{"formula": "FrAlO2", "sg": "Fd-3m", "xc": "DFT (r2SCAN)", "remark": "doubtful", "directionally averaged hole effective mass (harmonic mean) [m₀]": 1.691}